Simulation summary

Q: What does PET-OMAD-S+D3(BJ) (machine-learned potential) give for trigonal MgHgCdS3 [No. 156]?
A: The single-crystal elastic constant C44 is 12.67 GPa, the ν (Hill average) is 0.394, the v_L (polycrystal) is 4.007 km/s, the shear sound speed (polycrystalline) is 1.677 km/s and the θ_D from the mean sound velocity is 197.3 K.

Q: What does HSE06 hybrid DFT give for orthorhombic YNbIr2Sb2 [No. 31]?
A: The average volume per atom is 21.2 A^3/atom.

Q: What does PET-OMAD-S (machine-learned potential) give for monoclinic Pb4SSeTe2 [No. 5] (remark: doubtful: the cells may differ in a second way, such as a distortion that only some of them made, so their differences needn't come from the stated change)?
A: The energy relative to the Pmmm ordering is -22.56 meV/atom.

Q: What does r2SCAN meta-GGA give for Fe5Ga2Al [I4/mmm] (spins ferromagnetic) (remark: doubtful: it relaxed to a cell whose proportions differ from the given one's by over 8%)?
A: The magnetic moment is 1.54 μB per atom.

Q: What does DFT (PBEsol) give for tetragonal Ta4Ru2NiAl9 [No. 99]?
A: The lowest optical phonon frequency at Γ (imaginary shown as negative) is 59.79 1/cm.

Q: What does SevenNet-0 (machine-learned potential) give for tetragonal SrFeHgGa2 [No. 123] (remark: not the ground state; without LO-TO splitting)?
A: The highest Γ-point phonon frequency is 302 1/cm.

Q: What does r2SCAN+D3(BJ) give for WSn2S4Se2 [P-6m2]?
A: The theoretical density is 5.765 g/cm3, the average nearest-neighbour interatomic distance is 2.574 Å, the a-axis lattice constant is 3.483 Å, the lattice parameter c is 19.40 Å and the avg. NN distance at the Sn site (6 neighbors) is 2.576 Å.

Task: estimate the PET-MAD-S 1.6 (machine-learned potential) result for tetragonal Ra2SH2 [No. 139].
Answer: lowest optical phonon frequency at Γ (imaginary shown as negative) 50.57 1/cm